We ran optPBE-vdW on ordered ZrSnS₀.₅Se₃.₅ (#156) and found that its B0 is 28 GPa.
We ran MACE-MPA-0 (machine-learned potential) on Y₃PdZn₂ (#123) and found that its B0 is 64 GPa.
When Ta₃In (#223) is calculated with SevenNet-0 (machine-learned potential), the B0 is 185 GPa.
We ran DFT-r2SCAN on Fr2Cs2CuBr3 (Cmmm) and found that its B0 is 10 GPa.
When AlSI (#31) is calculated with rVV10, the B0 is 21 GPa.
When Zr₃RhN (#63) is calculated with DFT-PBEsol, the B0 is 176 GPa.
When ordered Hf₀.₅Ti₁.₅Cu (#99) is calculated with MACE-MPA-0 (machine-learned potential), the B0 is 126 GPa.
When YSc₄Ir₅ (#123) is calculated with DFT-PBEsol, the B0 is 174 GPa.
When Cr₁₂Ga₂Sn (#87) is calculated with MACE-MPA-0 (machine-learned potential), the B0 is 165 GPa.
We ran DFT-PBEsol on ordered Ta₀.₅Nb₀.₅Sn₂ (#97) and found that its B0 is 110 GPa.
We ran DFT-PBEsol on LaTlSSe (#160) and found that its B0 is 41 GPa.
When ordered LaAl₀.₂₅Ga₀.₇₅O₃ (#2) is calculated with DFT-r2SCAN (remark: doubtful: this method may have relaxed the cell to another structure than the given one), the B0 is 190 GPa.